DFT results

formula  symmetry  case  method  remark  result
Hf3Se4  C2/m  (110) surface, 13.7 Å film  r2SCAN  -  electronic density of states near the Fermi level (within about 0.2 eV) 0.459 states/eV per atom
ordered In0.2Ga0.8As0.2Sb0.8  R3m, No. 160  (11-20) slab, slab thickness = 6.5 Å  BEEF-vdW  doubtful: it includes the strain energy of another functional's geometry  γ_surf 0.44 J m⁻²
CaY2ZrAs4  P2/m, No. 10  La-on-Ca substitution (LaCa), substituted fraction x = 1/4  r2SCAN+D3(BJ)-ATM  -  ΔE_sub -0.77 eV
Pd2Cu3  C2/m, No. 12  neutral interstitial O atom (O_{i}), periodic cell with 30 atoms  PBEsol  -  electronic density of states near the Fermi level (within about 0.4 eV) 0.496 states/eV per atom
NaAg3TiTe4  P-43m, No. 215  -  r2SCAN  -  a 6.588 Å
Ta2TiC3  P-3m1, No. 164  neutral Ti-on-Ta antisite defect (TiTa) (site 1 of 2), 48-atom supercell, referenced to the pure elements  PET-OMAD-S (machine-learned potential)  -  E_form -0.94 eV
CaHfS3  Pnma, No. 62  (100) slab, slab thickness = 7.0 Å  HSE06  -  electron affinity 3.62 eV
MoCuAl4  P4/mmm, No. 123  Cr-on-Mo substitution (CrMo), substituted fraction x = 1/4  HSE06  -  ΔE_sub -0.24 eV
CsLaPbF6  P3  neutral F interstitial, 27-atom cell  r2SCAN  -  total magnetization of the cell 1 μ_B; maximum site-projected spin moment 0.218 μ_B
ScS  P6_3/mmc, No. 194  Ti-on-Sc substitution (TiSc), substituted fraction x = 1/18  PBEsol  -  a 3.529 Å; lattice constant c 6.373 Å; average nearest-neighbor distance at the 6-coordinate dopant site 2.540 Å; volume change per atom -1.021 %
L12 Fe3Ga  Pm-3m  Cd substituting for Ga, 1 in 8  r2SCAN  -  a 3.661 Å; average nearest-neighbor distance at the 12-coordinate dopant site 2.644 Å; volume change per atom 1.698 %
LiO2  Pbca, No. 61  (001) slab, slab thickness = 11.0 Å  HSE06  -  electron affinity 4.08 eV
Ru3RhAl4  P4/mmm, No. 123  (110) slab, slab thickness = 10.5 Å  r2SCAN+SOC  -  electronic density of states near the Fermi level (within about 0.2 eV) 0.725 states/eV per atom
NiZn2Al6  P-62m, No. 189  (10-10) slab, slab thickness = 6.0 Å  MACE-MPA-0 (machine-learned potential)  -  γ_surf 0.82 J m⁻²
HfNbMn2  Fm-3m, No. 225  neutral missing Hf atom (VHf), periodic cell with 32 atoms  r2SCAN  -  electronic density of states near the Fermi level (within about 0.4 eV) 0.726 states/eV per atom; spin polarization near the Fermi level -48.68 %; total magnetization of the cell 10.11 μ_B; maximum site-projected spin moment 1.845 μ_B
Sc4NiCu2Ga  R-3m  (11-20) surface, 11.4 Å film  HSE06  -  electronic density of states near the Fermi level (within about 0.2 eV) 0.565 states/eV per atom
MgLa2IrO6  -  film, in (010) orientation,, thickness: approx. 8 Å  r2SCAN  -  electron affinity 4.51 eV
Zr2Nb3Fe  R-3m  Mn substituting for Nb, 1 in 12  r2SCAN  -  electronic density of states near the Fermi level (within about 0.4 eV) 0.896 states/eV per atom; spin polarization near the Fermi level 6.23 %
GaB4As3PSb  P1, No. 1  -  r2SCAN  doubtful  conduction-band effective mass 0.30 m0
Ti3GaN  P4/mbm, No. 127  (100) slab, slab thickness = 5.7 Å  r2SCAN  -  WF 2.75 eV
ordered Mg0.25Cd0.25Zn0.5O  I-4m2, No. 119  (100) slab, slab thickness = 11.1 Å  r2SCAN  -  electron affinity 3.50 eV
SrAg2GaGe  I4mm  -  MACE-MPA-0 (machine-learned potential)  without LO-TO splitting  ω_max(Γ) 173 cm-1
CaAcOsO6  P312, No. 149  Br-on-O substitution (BrO), substituted fraction x = 1/18  r2SCAN  -  electronic density of states near the Fermi level (within about 0.4 eV) 0.307 states/eV per atom; spin polarization near the Fermi level 63.29 %; total magnetization of the cell 4 μ_B
Na3BiO4  P2/c, No. 13  (110) slab, slab thickness = 8.5 Å  r2SCAN  doubtful: the cell's symmetry or starting geometry may have kept it from a lower structure  electron affinity 4.32 eV
BiSbSeTe2  R-3m  sheet, 3 layers  PBEsol+D3  -  conduction-band effective mass 0.08 m0
ordered Cd0.2Zn0.8Te  I-4, No. 82  (100) slab, slab thickness = 14.6 Å  PBEsol  -  γ_surf 0.59 J m⁻²
Nb2Ni7  C2/m  (001) surface, 11.7 Å film  r2SCAN+rVV10  -  γ_surf 2.91 J m⁻²
Ti4VGa5  P4/mmm, No. 123  -  LDA  -  electronic density of states near the Fermi level (within about 0.2 eV) 0.686 states/eV per atom
β-Nb2C  -  -  r2SCAN  -  electronic density of states near the Fermi level (within about 0.2 eV) 0.421 states/eV per atom
Sc2CuAl  P4/mmm, No. 123  -  LDA  -  formation energy per atom -0.39 eV/atom
Ta3FeS6  P6_322, No. 182  Co-on-Fe substitution (CoFe), substituted fraction x = 1/4  PET-OMat-S (machine-learned potential)  -  ΔE_sub 0.03 eV
ScIr2In  P4/mmm, No. 123  neutral missing Ir atom (VIr), periodic cell with 32 atoms  HSE06  -  electronic density of states near the Fermi level (within about 0.4 eV) 0.217 states/eV per atom